DFT results

Task: estimate the r2SCAN meta-GGA result for Rb<sub>2</sub>Fr<sub>2</sub>Se [No. 166].
Answer: shear elastic modulus 2 GPa and E 5 GPa

Task: estimate the r2SCAN meta-GGA result for Ba2CdTaO6 [Fm-3m].
Answer: shear elastic modulus 59 GPa and E 152 GPa